DFT results

Al2CO in P-4m2, +3% biaxial strain in the (001) plane; MACE-MPA-0 (machine-learned potential); strain-induced change in total energy 17.87 meV per atom; average in-plane stress (tensile positive) 8.036 GPa
ZnMgO2 in P4/mmm, +0.5% [110] uniaxial strain; DFT-r2SCAN; strain-induced change in total energy 0.133 meV per atom; uniaxial stress (+ tensile, − compressive) 0.980 GPa
TaLaBa2O6 in R-3, (0001) in-plane biaxial strain of -3%, no out-of-plane cell relaxation; DFT-PBEsol; strain-induced change in total energy 31.53 meV per atom; average in-plane stress (tensile positive) -11.44 GPa
PtSrO3 in Imma, -2% (100) biaxial strain; MACE-MPA-0 (machine-learned potential); strain-induced change in total energy 8.430 meV per atom; average in-plane stress (tensile positive) -5.210 GPa
Mo7Ti in P4/mmm, (001) in-plane biaxial strain of -3%, no out-of-plane cell relaxation; EAM (force field); strain-induced change in total energy 53.28 meV per atom; average in-plane stress (tensile positive) -19.13 GPa
2H-SiGe, +2.4% [11-20]/[0001] shear strain; PET-OMat-S (machine-learned potential); strain-induced change in total energy 1.748 meV per atom; shear stress component 1.068 GPa
Pb3SnIr2 in Pn-3m, +4.5% [001]/[110] shear strain; DFT-PBEsol (remark: doubtful); strain-induced change in total energy 2.044 meV per atom
Co2TaTiSi2 in Amm2, -1.2% (010) biaxial strain; PET-OMat-S (machine-learned potential); strain-induced change in total energy 1.561 meV per atom; average in-plane stress (tensile positive) -1.103 GPa